Calculated properties

Task: estimate the DFT (r2SCAN) result for Ti4WRu [P4/mmm] (remark: doubtful).
Answer: resistivity at 300 K 96 μΩ cm

Q: What does TASK give for BaAgP [P-6m2] (-4.5% uniaxial strain along [0001], other dimensions held)?
A: The calculated smallest direct gap is 1.501 eV.

Q: What does hybrid DFT (HSE06) give for ordered In0.2Ga0.6Al0.2N [R3m] (-0.8% biaxial strain in the (0001) plane)?
A: The lowest optical phonon at the zone centre (negative if imaginary) is 70.36 cm⁻¹.

Task: estimate the DFT (LDA) result for Ru2CoAl3 [P4/mmm].
Answer: formation energy -0.7 eV per atom

Q: What does r2SCAN+D3(BJ)-ATM give for RhPtZnCd [Pmmm]?
A: The formation energy is -0.3 eV per atom.

Q: What does DFT (r2SCAN) give for CrAuTe4 [P2/m] (remark: not the ground state; without LO-TO splitting)?
A: The highest zone-center phonon frequency is 231 cm⁻¹.

Task: estimate the DFT-PBEsol result for Ti6PtGa [Pm-3].
Answer: formation energy -0.5 eV per atom

Task: estimate the mBJ result for BaSO4 [I4_1/amd] (remark: doubtful).
Answer: hole mass (harmonic mean over directions) 8.359 m_e

Task: estimate the HSEsol result for PtPd2Au [P4/mmm].
Answer: volume 15 Å³ per atom

Q: What does hybrid DFT (HSE06) give for Cd5SSeTe3 [R3m]?
A: The calculated band gap is 1.0 eV.

Task: estimate the PET-MAD-S 1.6 (machine-learned potential) result for ordered HgSe0.75Te0.25 [Cm].
Answer: lowest optical phonon at the zone centre (negative if imaginary) 10.23 cm⁻¹

Task: estimate the DFT-PBEsol result for InCu [P6_3/mmc].
Answer: formation energy 0.0 eV per atom

Task: estimate the DFT-PBEsol result for CrTiWN3 [P3m1].
Answer: formation energy -0.9 eV per atom

Task: estimate the r2SCAN+SOC result for Fr2NbSeCl5 [I4mm] (+3% uniaxial strain along [001]).
Answer: calculated band gap 1.9 eV

Q: What does DFT-PBEsol give for PbFCl-type BiOBr?
A: The calculated smallest direct gap is 2.332 eV.
Experiment gives it a smallest direct gap of 3.0 eV (293 K, optical absorption).

Q: What does hybrid DFT (HSE06) give for Ti3Mg5 [Pmmm] (remark: doubtful: it relaxed to a cell whose proportions differ from the given one's by over 8%)?
A: The calculated band gap is 0.0 eV.

Task: estimate the hybrid DFT (HSE06) result for Cs2SrSe2O8 [R-3m].
Answer: formation energy -1.6 eV per atom

Task: estimate the PET-OMat-S (machine-learned potential) result for NiCu8 [I4/mmm].
Answer: volume 12 Å³ per atom

Task: estimate the MS0 result for NaSr2LaTe4 [P2/m].
Answer: mean electron effective mass 0.45 electron masses

Task: estimate the DFT (r2SCAN) result for ZnHgS2 [P3m1].
Answer: mean electron effective mass 0.10 electron masses

Q: What does PET-OMAD-S (machine-learned potential) give for ordered Mg0.5Zn0.5O [P4/nmm] (at 3 GPa)?
A: The mean lattice thermal conductivity at 300 K is 12.12 W/(m K), the lattice thermal conductivity across the c axis at 300 K is 12.58 W/(m K), the lattice thermal conductivity along the c axis at 300 K is 11.19 W/(m K) and the mean lattice thermal conductivity at 300 K with a single isotope of each element is 12.38 W/(m K).

Q: What does DFT (LDA) give for DyHBr2 [P6_3/mmc]?
A: The calculated band gap is 0.0 eV.

Q: What does DFT (r2SCAN) give for VMnFeSn [F-43m] (on the lattice of TaMnFeSn) (remark: doubtful)?
A: The density of states within about 0.2 eV of the Fermi level is 0.845 states/eV per atom, the mean Fermi velocity is 2.372 10⁵ m/s, the spin polarisation near the Fermi level is -57.77 % and the largest spin moment on one atom is 3.384 μB.

Task: estimate the CHGNet 0.3.0 (machine-learned potential) result for ErAuCu4 [F-43m] (-2.4% biaxial strain in the (001) plane).
Answer: energy relative to the unstrained cell 5.811 meV/atom and mean in-plane stress, positive in tension -2.559 GPa